- Nb2Au (I4/mcm): PBEsol lowest zone-center optical phonon frequency (negative if imaginary) 28.56 cm-1, optical reflectivity at a wavelength of 589 nm 59.71 %, refractive index at a wavelength of 589 nm 3.324, optical extinction coefficient at a wavelength of 589 nm 3.782, refractive index at a wavelength of 193 nm 1.541, optical extinction coefficient at a wavelength of 193 nm 1.646
- trigonal La2Y3ScSe9 (P3m1): SevenNet-0+D3(BJ) (machine-learned potential) lowest zone-center optical phonon frequency (negative if imaginary) 37.15 cm-1
- orthorhombic Y2TaN3O (Immm): PBEsol lowest zone-center optical phonon frequency (negative if imaginary) -333.9 cm-1
- tetragonal ZrV2N (P4/nmm): HSE06 lowest zone-center optical phonon frequency (negative if imaginary) -88.31 cm-1
- trigonal Cr2VWN4 (P3m1): PET-OMat-S (machine-learned potential) lowest zone-center optical phonon frequency (negative if imaginary) 88.36 cm-1
- tetragonal Pb4MgSe2Te3 (I4mm): PET-OMat-S (machine-learned potential) lowest zone-center optical phonon frequency (negative if imaginary) -34.92 cm-1
- cubic IrTi7 (Fm-3m): PET-OMAD-S (machine-learned potential) lowest zone-center optical phonon frequency (negative if imaginary) -73.15 cm-1
- CaScIn6 (P4/mmm): PET-OMat-S (machine-learned potential) lowest zone-center optical phonon frequency (negative if imaginary) 59.36 cm-1
- triclinic MgP4O8 (P-1): MACE-MPA-0 (machine-learned potential) lowest zone-center optical phonon frequency (negative if imaginary) -389.3 cm-1
- monoclinic C34H28N4 (C2/m), external pressure of 6 GPa: rVV10 lowest zone-center optical phonon frequency (negative if imaginary) -89.59 cm-1
- Ge2SeTe (Cm): PBEsol lowest zone-center optical phonon frequency (negative if imaginary) 66.62 cm-1
- PtAg2CuSn2 (Immm): SevenNet-l3i5 (machine-learned potential) lowest zone-center optical phonon frequency (negative if imaginary) 47.40 cm-1
- Ni7Zn (Fm-3m): MACE-MPA-0 (machine-learned potential) lowest zone-center optical phonon frequency (negative if imaginary) 123.5 cm-1
- monoclinic ScZr5 (Cm): PBEsol lowest zone-center optical phonon frequency (negative if imaginary) 86.12 cm-1
- orthorhombic PbH3Cl (Cmc2_1): PET-OMat-S+D3(BJ) (machine-learned potential) lowest zone-center optical phonon frequency (negative if imaginary) 24.23 cm-1
- 2H-ZnS, (11-20) biaxial strain, ε = +3%: PBEsol lowest zone-center optical phonon frequency (negative if imaginary) 72.36 cm-1